Calculated properties

thermal atomic layer deposition of Rh on Rh(111) using (MeCp)Rh(chd) followed by H$_2$O$_2$, doses: 10 Pa for 2 s then 100 Pa for 10 s, with 5 s purges, chd: 1,3-cyclohexadiene by a mean-field microkinetic model on optB88-vdW//rev-vdW-DF2 (worse than guessing on published processes) (remark: this model missed its lab check; the model has no sink for the precursor's carbon, so any that stays limits growth; self-limited growth) -> net Rh growth per cycle (300 °C) 2.8 atoms/nm², net Rh growth per cycle (400 °C) 2.6 atoms/nm²